Computed values

compound & space group & case & experiment & functional & remark & result \\
\hline
Co$_6$WTa & Pmm2 & +2% biaxial strain in (001), no Poisson relaxation & - & HSE06 hybrid DFT & doubtful: the cells may be in different spin or electronic states, so their differences needn't come from the stated change & net magnetic moment 1.09 μB per atom \\
Ba2Co3P3 & Immm & - & - & r2SCAN meta-GGA & - & density 5.432 g/cm³; mean distance to the nearest neighbour 2.473 Å; lattice constant a 3.900 Å; lattice constant b 3.991 Å; lattice constant c 42.77 Å; mean distance from the Co site to its first shell of neighbours 2.328 Å \\
HgGeO3 & No. 167 & - & - & r2SCAN meta-GGA & - & mean electron effective mass 0.13 electron masses \\
Co$_6$RhRu$_3$ & P3m1 & uniaxial [1-100] strain of +4.5%, laterally clamped & - & HSE06 hybrid DFT & - & density of states within about 0.2 eV of the Fermi level 0.442 states/eV per atom; spin polarisation near the Fermi level -12.18 %; largest spin moment on one atom 2.257 μB \\
CsScH2P2O8 & P21/c & +4.5% [100] uniaxial strain, lateral dimensions fixed & - & r2SCAN+D3(BJ) & - & energy relative to the unstrained cell 8.510 meV/atom; uniaxial stress, positive in tension 4.714 GPa \\
AlAgY & C2/m & - & - & r2SCAN meta-GGA & - & density of states within about 0.2 eV of the Fermi level 0.503 states/eV per atom \\
ZnCd$_2$Mg$_2$Se$_5$ & Imm2 & - & - & PET-OMat-S (machine-learned potential) & without LO-TO splitting & highest zone-center phonon frequency 313 cm⁻¹ \\
Ga$_2$Cr$_2$S$_5$ & P6$_3$/mmc & - & - & HSE06 hybrid DFT & - & largest spin moment on one atom 3.748 μB \\
Cu$_3$Pt$_2$Co & Pmmm & - & - & DFT-LDA & - & net magnetic moment 0.38 μB per atom \\
Hg$_6$Se$_5$Te & P-3m1 & - & - & HSE06 hybrid DFT & doubtful: it includes the strain energy of another functional's geometry & formation energy -0.08 eV per atom \\
PdCuSc$_3$ & P2/m & - & - & DFT (PBEsol) & - & lowest optical phonon at the zone centre (negative if imaginary) 37.42 cm⁻¹ \\
Pd$_6$TiSc & P4/mmm & (001) plane strained biaxially by +1% & - & TPSS & doubtful & density of states within about 0.2 eV of the Fermi level 0.499 states/eV per atom \\
Ga6As5Sb & P3m1 & - & - & r2SCAN meta-GGA & - & formation energy -0.40 eV per atom \\
FeZnLiO$_3$ & C2 & - & - & DFT-LDA & - & net magnetic moment 0.00 μB per atom \\
Cd$_3$MgSe$_2$Te$_2$ & Cmmm & - & - & optB88-vdW & - & theoretical band gap 0.00 eV \\
ZrSi2 & P6222 & - & ZrSi2 (phase not stated): band gap 0 eV (metallic, no gap) & HSE06 hybrid DFT & - & theoretical band gap 0.00 eV \\